DFT results

- amorphous SiO2 with a surface OH density of 4.1 nm⁻², band of the bend of CH bonded to two C and Ru (mixed with the C-C stretch of CH bonded to two C and Ru; the 3rd highest in wavenumber of 4 such; 2 modes per cell) at the reacting site before the step O-H* + O-Ru(C5H5)* → (O)2Ru* + CpH (earlier: RuCp2 binds at O-H and loses Cp as CpH), 1.5 nm² cell: r2SCAN+rVV10 (remark: one small patch, and a learned potential made the glass) band composition (share of the assigned motion) 52 %